Simulation summary

SiH3CH2CHCH2 dissociation into CH2CHCH2 and SiH3 on the Si-terminated (011) surface of MnP-type RhSi (lattice axes b < a < c) by rev-vdW-DF2 (remark: it probably has a faster way to split) -> C–Si distance in the transition state, breaking bond 2.25 angstrom, absolute value of the transition-state imaginary frequency, frozen slab 401 cm^-1, q_Bader(ads) at the TS -0.42 e, ZPE correction to Ea,fwd -0.06 eV
the reaction SiCl2CH3* → CH3* + SiCl2* on Si-terminated CoSi2(111) by rev-vdW-DF2 -> C–Si distance in the transition state, breaking bond 2.26 angstrom, absolute value of the transition-state imaginary frequency, frozen slab 194 cm^-1, q_Bader(ads) at the TS -0.27 e, ZPE correction to Ea,fwd -0.03 eV
SiICH2CHCH2* → CH2CHCH2* + SiI* on Ni/Si-terminated NiSi(111) by rev-vdW-DF2 -> C–Si distance in the transition state, breaking bond 2.51 angstrom, absolute value of the transition-state imaginary frequency, frozen slab 161 cm^-1, q_Bader(ads) at the TS -0.54 e, ZPE correction to Ea,fwd -0.04 eV
SiCH3* → CH3* + Si* on the (10-12) face of TaSi2 terminated by Si by rev-vdW-DF2 -> C–Si distance in the transition state, breaking bond 2.27 angstrom, absolute value of the transition-state imaginary frequency, frozen slab 294 cm^-1, q_Bader(ads) at the TS -0.44 e, ZPE correction to Ea,fwd -0.04 eV
scission of surface-bound SiCl2CH3 into surface-bound CH3 and SiCl2 on Ni(111) by rev-vdW-DF2 -> C–Si distance in the transition state, breaking bond 2.32 angstrom, absolute value of the transition-state imaginary frequency, frozen slab 175 cm^-1, q_Bader(ads) at the TS 0.07 e, ZPE correction to Ea,fwd -0.05 eV
surface reaction SiClCH3* → CH3* + SiCl* on the Si termination of TiSi(210) indexed with b < c < a by rev-vdW-DF2 -> C–Si distance in the transition state, breaking bond 3.09 angstrom, absolute value of the transition-state imaginary frequency, frozen slab 99 cm^-1, q_Bader(ads) at the TS -0.79 e, ZPE correction to Ea,fwd -0.09 eV
reaction SiC* → C* + Si* on Si-terminated NiSi2(111) by rev-vdW-DF2 (remark: the surface itself rearranges) -> C–Si distance in the transition state, breaking bond 2.56 angstrom, absolute value of the transition-state imaginary frequency, frozen slab 128 cm^-1, q_Bader(ads) at the TS -1.63 e, ZPE correction to Ea,fwd -0.02 eV
surface reaction SiH2CH3_ads → CH3_ads + SiH2_ads on tetragonal WSi2(112), Si termination by rev-vdW-DF2 -> C–Si distance in the transition state, breaking bond 2.08 angstrom, absolute value of the transition-state imaginary frequency, frozen slab 149 cm^-1, q_Bader(ads) at the TS -0.15 e, ZPE correction to Ea,fwd -0.03 eV
the reaction SiHCH3* → CH3* + SiH* on Si-terminated tetragonal MoSi2(112) by rev-vdW-DF2 -> C–Si distance in the transition state, breaking bond 2.12 angstrom, absolute value of the transition-state imaginary frequency, frozen slab 182 cm^-1, q_Bader(ads) at the TS -0.19 e, ZPE correction to Ea,fwd -0.05 eV
scission of surface-bound SiI2CH3 into surface-bound CH3 and SiI2 on Mo(110) by rev-vdW-DF2 (remark: a reactant or product has no intact minimum; further bonds break past the saddle) -> C–Si distance in the transition state, breaking bond 2.54 angstrom, absolute value of the transition-state imaginary frequency, frozen slab 231 cm^-1, q_Bader(ads) at the TS -0.78 e, ZPE correction to Ea,fwd -0.08 eV
dissociation of adsorbed SiH3CH3 into adsorbed CH3 and adsorbed SiH3 on the Ru/Si-terminated (110) surface of CsCl-type RuSi by rev-vdW-DF2 (remark: it probably has a faster way to split) -> C–Si distance in the transition state, breaking bond 2.34 angstrom, absolute value of the transition-state imaginary frequency, frozen slab 182 cm^-1, q_Bader(ads) at the TS -0.05 e, ZPE correction to Ea,fwd -0.06 eV
the reaction SiHCH3* → CH3* + SiH* on Si/Ti-terminated C54-TiSi2(131) (axes a < b < c) by rev-vdW-DF2 -> C–Si distance in the transition state, breaking bond 3.92 angstrom, absolute value of the transition-state imaginary frequency, frozen slab 47 cm^-1, q_Bader(ads) at the TS -0.73 e, ZPE correction to Ea,fwd -0.07 eV
SiC(ads) → C(ads) + Si(ads) on IrAl(110) with Al/Ir termination by rev-vdW-DF2 -> C–Si distance in the transition state, breaking bond 2.55 angstrom, absolute value of the transition-state imaginary frequency, frozen slab 102 cm^-1, q_Bader(ads) at the TS -0.94 e, ZPE correction to Ea,fwd -0.03 eV
reaction Si(CH3)(OCH(CH2N(CH3)2)(CH3))* → SiOCH(CH2N(CH3)2)(CH3)* + CH3* on Cu(111) by rev-vdW-DF2 -> C–Si distance in the transition state, breaking bond 2.71 angstrom, absolute value of the transition-state imaginary frequency, frozen slab 133 cm^-1, q_Bader(ads) at the TS 0.15 e, ZPE correction to Ea,fwd -0.03 eV
reaction cyclo[C(CH3)(Si)CHCHCHCH]* → (MeCp)* + Si* on Si-terminated PtSi(011) (axes b < a < c) by rev-vdW-DF2 -> C–Si distance in the transition state, breaking bond 3.43 angstrom, absolute value of the transition-state imaginary frequency, frozen slab 106 cm^-1, q_Bader(ads) at the TS -0.03 e, ZPE correction to Ea,fwd -0.04 eV
the reaction SiCH3* → CH3* + Si* on Co(0001) by rev-vdW-DF2 -> C–Si distance in the transition state, breaking bond 2.28 angstrom, absolute value of the transition-state imaginary frequency, frozen slab 148 cm^-1, q_Bader(ads) at the TS 0.15 e, ZPE correction to Ea,fwd -0.07 eV
the reaction Si(CH3)(OC(CH3)(CHC(CH3)(O)))* → SiOC(CH3)(CHC(CH3)(O))* + CH3* on Ir(111) by rev-vdW-DF2 -> C–Si distance in the transition state, breaking bond 2.57 angstrom, absolute value of the transition-state imaginary frequency, frozen slab 104 cm^-1, q_Bader(ads) at the TS 0.79 e, ZPE correction to Ea,fwd -0.02 eV
the reaction SiH3CH2CHCH2* → CH2CHCH2* + SiH3* on Co/Si-terminated CoSi(100) by rev-vdW-DF2 (remark: it probably has a faster way to split) -> C–Si distance in the transition state, breaking bond 2.74 angstrom, absolute value of the transition-state imaginary frequency, frozen slab 103 cm^-1, q_Bader(ads) at the TS -0.34 e, ZPE correction to Ea,fwd -0.03 eV
SiH2CH3* → CH3* + SiH2* on Si-terminated Mo5Si3(110) by rev-vdW-DF2 -> C–Si distance in the transition state, breaking bond 2.33 angstrom, absolute value of the transition-state imaginary frequency, frozen slab 246 cm^-1, q_Bader(ads) at the TS -0.52 e, ZPE correction to Ea,fwd -0.05 eV
scission of surface-bound SiCl3CH3 into surface-bound CH3 and SiCl3 on Ru(0001) by rev-vdW-DF2 (remark: further bonds break past the saddle) -> C–Si distance in the transition state, breaking bond 1.89 angstrom, absolute value of the transition-state imaginary frequency, frozen slab 19 cm^-1, q_Bader(ads) at the TS -0.21 e, ZPE correction to Ea,fwd -0.06 eV
reaction SiC* → C* + Si* on Ni-terminated δ-Ni2Si(100) (axes b < a < c) by rev-vdW-DF2 -> C–Si distance in the transition state, breaking bond 2.80 angstrom, absolute value of the transition-state imaginary frequency, frozen slab 60 cm^-1, q_Bader(ads) at the TS -0.50 e, ZPE correction to Ea,fwd -0.01 eV
SiClCH3* → CH3* + SiCl* on Si-terminated NbSi2(10-12) by rev-vdW-DF2 (remark: the surface itself rearranges) -> C–Si distance in the transition state, breaking bond 2.54 angstrom, absolute value of the transition-state imaginary frequency, frozen slab 197 cm^-1, q_Bader(ads) at the TS -0.59 e, ZPE correction to Ea,fwd -0.06 eV